Simulation summary

Q: What does r2SCAN meta-GGA give for Co3Pd5 [P4/mmm, No. 123]?
A: The mean Bader charge on cobalt atoms is 0.46 e and the mean Bader charge on palladium atoms is -0.27 e.

Q: What does r²SCAN+rVV10 give for BaYPdSe3 [Pnma, No. 62]?
A: The mean Bader charge on barium atoms is 1.44 e, the mean Bader charge on yttrium atoms is 1.94 e, the mean Bader charge on palladium atoms is -0.05 e and the mean Bader charge on selenium atoms is -1.11 e.

Q: What does r2SCAN meta-GGA give for LaCuIn6 [P4/mmm, No. 123]?
A: The mean Bader charge on lanthanum atoms is 1.44 e, the mean Bader charge on copper atoms is -0.38 e and the mean Bader charge on indium atoms is -0.18 e.

Q: What does r²SCAN+U give for CaCrP2O7 [P-1]?
A: The mean Bader charge on calcium atoms is 1.68 e, the mean Bader charge on chromium atoms is 1.53 e, the mean Bader charge on phosphorus atoms is 3.89 e and the mean Bader charge on oxygen atoms is -1.57 e.

Task: estimate the r²SCAN+rVV10 result for C16H14O6 [Pba2].
Answer: mean Bader charge on carbon atoms 0.32 e, mean Bader charge on hydrogen atoms 0.14 e and mean Bader charge on oxygen atoms -1.20 e

Task: estimate the r2SCAN meta-GGA result for Tb12Re5C15 [P-62m].
Answer: mean Bader charge on terbium atoms 1.71 e, mean Bader charge on rhenium atoms 0.27 e and mean Bader charge on carbon atoms -1.46 e

Q: What does r2SCAN meta-GGA give for Ti3Pd4Zn4 [Immm, No. 71]?
A: The mean Bader charge on titanium atoms is 1.42 e, the mean Bader charge on palladium atoms is -1.03 e and the mean Bader charge on zinc atoms is -0.03 e.

Q: What does r2SCAN meta-GGA give for YScAg [I4mm, No. 107]?
A: The mean Bader charge on yttrium atoms is 1.01 e, the mean Bader charge on scandium atoms is 0.95 e and the mean Bader charge on silver atoms is -1.78 e.

Task: estimate the r2SCAN meta-GGA result for Pd6Ag5Bi [Cmmm, No. 65].
Answer: mean Bader charge on palladium atoms -0.18 e, mean Bader charge on silver atoms 0.09 e and mean Bader charge on bismuth atoms 0.63 e

Task: estimate the r2SCAN meta-GGA result for Y2NiAlSi [Imm2, No. 44].
Answer: mean Bader charge on yttrium atoms 1.55 e, mean Bader charge on nickel atoms -1.56 e, mean Bader charge on aluminum atoms 0.41 e and mean Bader charge on silicon atoms -1.95 e

Task: estimate the r²SCAN+rVV10 result for K2Pb2SeS2 [C2/m, No. 12].
Answer: mean Bader charge on potassium atoms 0.81 e, mean Bader charge on lead atoms 0.87 e, mean Bader charge on selenium atoms -1.17 e and mean Bader charge on sulfur atoms -1.09 e

Q: What does r2SCAN meta-GGA give for TiPd2Au [P4/mmm, No. 123]?
A: The mean Bader charge on titanium atoms is 1.59 e, the mean Bader charge on palladium atoms is -0.59 e and the mean Bader charge on gold atoms is -0.42 e.

Task: estimate the r²SCAN+rVV10 result for Sr2Au2BiP [P-6m2].
Answer: mean Bader charge on strontium atoms 1.46 e, mean Bader charge on gold atoms -0.77 e, mean Bader charge on bismuth atoms -0.46 e and mean Bader charge on phosphorus atoms -0.93 e

Task: estimate the r2SCAN meta-GGA result for GaAl3N4 [Pm, No. 6].
Answer: mean Bader charge on gallium atoms 1.65 e, mean Bader charge on aluminum atoms 2.49 e and mean Bader charge on nitrogen atoms -2.28 e

Task: estimate the r2SCAN meta-GGA result for Gd3Os2O10 [P-1, No. 2].
Answer: mean Bader charge on gadolinium atoms 2.23 e, mean Bader charge on osmium atoms 2.32 e and mean Bader charge on oxygen atoms -1.13 e

Task: estimate the r2SCAN meta-GGA result for Ba8PtAu2 [C2/m, No. 12].
Answer: mean Bader charge on barium atoms 0.73 e, mean Bader charge on platinum atoms -2.06 e and mean Bader charge on gold atoms -1.89 e